rock-salt BeO by G0W0 from r2SCAN => offset of the lowest direct bandgap above the fundamental bandgap in one-shot GW before excitonic corrections 0.28 eV
KTmZrSe4 (P-1) by G0W0 from r2SCAN (remark: 4f levels left out) => offset of the lowest direct bandgap above the fundamental bandgap in one-shot GW before excitonic corrections 0.00 eV
ScAlO3 perovskite (Pnma) by G0W0 from r2SCAN => offset of the lowest direct bandgap above the fundamental bandgap in one-shot GW before excitonic corrections 0.15 eV
byströmite (MgO6Sb2) by G0W0 from r2SCAN => offset of the lowest direct bandgap above the fundamental bandgap in one-shot GW before excitonic corrections 0.00 eV
orthorhombic perovskite CaHfO3 by G0W0 from r2SCAN => offset of the lowest direct bandgap above the fundamental bandgap in one-shot GW before excitonic corrections 0.00 eV
ThTiO4 (I41/a) by G0W0 from r2SCAN => offset of the lowest direct bandgap above the fundamental bandgap in one-shot GW before excitonic corrections 0.14 eV
Ba2Hf3O10S2Sr4 (Cmce) by G0W0 from r2SCAN => offset of the lowest direct bandgap above the fundamental bandgap in one-shot GW before excitonic corrections 0.00 eV
RhS6Sc3 (C2/c) by G0W0 from r2SCAN => offset of the lowest direct bandgap above the fundamental bandgap in one-shot GW before excitonic corrections 0.03 eV